Simulation summary

Calculations on In6GaTe6Se (space group R3m) (+2% biaxial strain in the (0001) plane) with PBE yield a density of states within about 0.4 eV of the Fermi level of 0.410 states/eV per atom.
Calculations on Si3Sb4 (space group P63/m, No. 176) with PBE (remark: doubtful) yield a density of states within about 0.4 eV of the Fermi level of 0.287 states/eV per atom.
With LDA, we obtain for MnNi2Cu (space group Cmmm) (+1% uniaxial strain along [100]) (remark: doubtful) a density of states within about 0.4 eV of the Fermi level of 0.883 states/eV per atom.
Calculations on simple cubic tin with WC (remark: doubtful) yield a density of states within about 0.4 eV of the Fermi level of 0.555 states/eV per atom.
Calculations on Ge7C (space group P3m1, No. 156) with PBE (remark: doubtful) yield a density of states within about 0.4 eV of the Fermi level of 0.120 states/eV per atom.
Calculations on W2ReO9 (space group P-3m1, No. 164) with LDA yield a density of states within about 0.4 eV of the Fermi level of 0.132 states/eV per atom.
With PBE, we obtain for Mo3C2 (space group Pnma) a density of states within about 0.4 eV of the Fermi level of 0.456 states/eV per atom.
With GFN1-xTB (tight binding), we obtain for platinum disulfide (space group Pa-3, No. 205) a density of states within about 0.4 eV of the Fermi level of 0.537 states/eV per atom and an energy relative to the P63mc structure of -214.3 meV/atom.
Calculations on CoNi4Si10 (space group I4/m, No. 87) (+1% biaxial strain in the (001) plane) with r2SCAN yield a density of states within about 0.4 eV of the Fermi level of 0.199 states/eV per atom and a mean in-plane stress, positive in tension of 2.224 GPa.
With PBEsol, we obtain for Co2Ni3Si10 (space group R-3m) (+0.5% uniaxial strain along [0001]) a density of states within about 0.4 eV of the Fermi level of 0.188 states/eV per atom, an energy relative to the unstrained cell of 0.250 meV/atom and a uniaxial stress, positive in tension of 1.271 GPa.
Calculations on W3TaS2Se6 (space group Pm, No. 6) with r2SCAN yield a density of states within about 0.4 eV of the Fermi level of 0.224 states/eV per atom.
Calculations on Nb5Si3 (space group I4/mcm) with SCAN yield a density of states within about 0.4 eV of the Fermi level of 0.379 states/eV per atom.
Calculations on CdMgTe2 (space group P4/mmm, No. 123) with PW91 (remark: doubtful) yield a density of states within about 0.4 eV of the Fermi level of 0.215 states/eV per atom.
With PBE+D3(BJ), we obtain for Mo3ReS6Se2 (space group P3m1, No. 156) a density of states within about 0.4 eV of the Fermi level of 0.248 states/eV per atom.
Calculations on Fe4TeSO12 (space group Cmmm, No. 65) with PBEsol yield a density of states within about 0.4 eV of the Fermi level of 0.512 states/eV per atom, a spin polarisation near the Fermi level of -49.51 % and a largest spin moment on one atom of 2.396 μB.
With LDA, we obtain for Nb2WMoS8 (space group P3m1, No. 156) (+2% biaxial strain in the (0001) plane) (remark: doubtful) a density of states within about 0.4 eV of the Fermi level of 0.363 states/eV per atom.
With LDA, we obtain for W3MoS2Te6 (space group Pm) (-3.6% uniaxial strain along [100], other dimensions held) a density of states within about 0.4 eV of the Fermi level of 0.279 states/eV per atom.
Calculations on Fe3Co6InAl2 (space group Immm, No. 71) (-3.6% biaxial strain in the (001) plane) with RPBE yield a density of states within about 0.4 eV of the Fermi level of 0.419 states/eV per atom, a spin polarisation near the Fermi level of -0.68 % and a largest spin moment on one atom of 2.780 μB.
With PBEsol, we obtain for BeVMn (space group Ama2, No. 40) (+1% biaxial strain in the (001) plane) a density of states within about 0.4 eV of the Fermi level of 0.858 states/eV per atom, an energy relative to the unstrained cell of 2.570 meV/atom and a mean in-plane stress, positive in tension of 4.024 GPa.
Calculations on LiTi2O4 spinel with GFN1-xTB (tight binding) yield a density of states within about 0.4 eV of the Fermi level of 0.500 states/eV per atom.
With PBEsol, we obtain for Pt3Ni4Ge3Si (space group P3m1, No. 156) (-0.8% biaxial strain in the (0001) plane) a density of states within about 0.4 eV of the Fermi level of 0.435 states/eV per atom, an energy relative to the unstrained cell of 0.963 meV/atom and a mean in-plane stress, positive in tension of -1.324 GPa.
Calculations on WMo2ReS8 (space group Imm2) (+0.8% biaxial strain in the (010) plane) with rev-vdW-DF2 yield a density of states within about 0.4 eV of the Fermi level of 0.243 states/eV per atom.
With GFN1-xTB (tight binding), we obtain for GeSi9C2 (space group P3m1, No. 156) (+2.25% biaxial strain in the (0001) plane) a density of states within about 0.4 eV of the Fermi level of 0.074 states/eV per atom, an energy relative to the unstrained cell of 11.03 meV/atom and a mean in-plane stress, positive in tension of 4.313 GPa.
Calculations on HfVO4 (space group Pc) with PBE yield a density of states within about 0.4 eV of the Fermi level of 0.334 states/eV per atom, a spin polarisation near the Fermi level of 99.36 % and a largest spin moment on one atom of 0.987 μB.
Calculations on TiPt3Al8 (space group C222, No. 21) with SCAN yield a density of states within about 0.4 eV of the Fermi level of 0.450 states/eV per atom.
Calculations on AgCuAs2S2 (space group Pmn21, No. 31) (+1% biaxial strain in the (001) plane) with LDA yield a density of states within about 0.4 eV of the Fermi level of 0.095 states/eV per atom.
Calculations on CsCd13 (space group Fm-3c, No. 226) with PW91 (remark: doubtful) yield a density of states within about 0.4 eV of the Fermi level of 0.284 states/eV per atom.
With r2SCAN+D3(BJ), we obtain for In5GaSbBi5 (space group Pmm2) (remark: doubtful: the average over energy may be far from the value at the Fermi level itself, and can even change the other way) a density of states within about 0.4 eV of the Fermi level of 0.313 states/eV per atom.
With LAK, we obtain for C14 NbMn2 a density of states within about 0.4 eV of the Fermi level of 1.299 states/eV per atom.
With r2SCAN, we obtain for Hf8C5 (space group R-3m, No. 166) (+2% biaxial strain in the (0001) plane, other dimensions held) a density of states within about 0.4 eV of the Fermi level of 0.382 states/eV per atom, an energy relative to the unstrained cell of 17.13 meV/atom and a mean in-plane stress, positive in tension of 8.703 GPa.
With r2SCAN+rVV10, we obtain for Ti4PtNi3Si4 (space group Pm, No. 6) (+2.4% biaxial strain in the (001) plane, other dimensions held) (remark: doubtful: the average over energy may be far from the value at the Fermi level itself, and can even change the other way) a density of states within about 0.4 eV of the Fermi level of 0.501 states/eV per atom.
Calculations on TiMo2NiGe8 (space group Pm) (-3% biaxial strain in the (010) plane) with PBE yield a density of states within about 0.4 eV of the Fermi level of 0.357 states/eV per atom, an energy relative to the unstrained cell of 23.70 meV/atom and a mean in-plane stress, positive in tension of -7.931 GPa.